Re1 Se4 W1, isolated sheet | GGA-PBEsol | average DOS within approximately ±0.2 eV of the Fermi level 0.371 states/eV per atom
diplatinum silicide in P6₃/mmc | GGA-PBE | formation energy per atom -0.4 eV per atom [lab value: Pt2Si (I4/mmm): formation enthalpy = -213.4 kJ/mol]
ThPt2Ge2 in P4/nmm | optB86b-vdW | average DOS within approximately ±0.2 eV of the Fermi level 0.404 states/eV per atom
Hg5SSe2Te2 in R3m | Stillinger-Weber (force field) (remark: without LO-TO splitting) | ω_max(Γ) 325 cm⁻¹